## ThLa (Pm-3m)
PBEsol results
remark: doubtful: the cell is unstable against strain in DFT
C11: 6.96 GPa
C12: 59.98 GPa
C44: 22.44 GPa

## HfSnS4 (P-4m2)
MACE-MPA-0 (machine-learned potential) results
C11: 59.25 GPa
C12: 114.4 GPa
C13: 29.22 GPa
C33: 43.90 GPa
C44: -35.00 GPa

## KCuCrN2 (P-4m2)
PET-OMat-S (machine-learned potential) results
C11: 124.6 GPa
C12: 47.63 GPa
C13: 24.53 GPa
C33: 112.7 GPa
C44: -7.13 GPa

## Hf3NbO8 (I-42m)
MACE-MPA-0 (machine-learned potential) results
C11: 420.1 GPa
C12: 155.4 GPa
C13: 105.2 GPa
C33: 325.3 GPa
C44: 6.87 GPa

## bcc Ni
PBE results
remark: doubtful: the cell is unstable against strain in DFT
C11: 143.2 GPa
C12: 212.3 GPa
C44: 152.6 GPa

## RuNiSi (F-43m)
PET-OMat-S (machine-learned potential) results
C11: 193.6 GPa
C12: 181.5 GPa
C44: -4.12 GPa

## Th2N2S (I4/mmm)
SevenNet-0+D3(BJ) (machine-learned potential) results
remark: doubtful: the cell is unstable against strain in DFT
C11: 186.4 GPa
C12: 63.56 GPa
C13: 57.94 GPa
C33: 151.5 GPa
C44: -1.31 GPa

## VCl (Fm-3m)
r2SCAN results
remark: not the ground state; doubtful
C11: 47.61 GPa

## NaAgBrI (R3m)
MACE-MPA-0 (machine-learned potential) results
C11: 19.89 GPa
C12: 25.88 GPa
C13: 14.13 GPa
C33: 31.19 GPa
C44: -1.30 GPa

## Pt4GeSi (P-6m2)
SevenNet-0 (machine-learned potential) results
remark: doubtful: it relaxed to a cell whose proportions differ from the given one's by over 8%
C11: 35.27 GPa
C12: 398.2 GPa
C13: 162.3 GPa
C33: 221.1 GPa
C44: 9.75 GPa

## PbSiCl6 (P312)
PBE+D3(BJ) results
C11: 23.97 GPa
C12: 20.24 GPa
C13: 0.72 GPa
C33: 15.76 GPa
C44: 0.31 GPa

## WMoSi (P3m1)
PET-OMat-S (machine-learned potential) results
C11: 220.8 GPa
C12: 223.5 GPa
C13: 194.4 GPa
C33: 370.7 GPa
C44: 27.87 GPa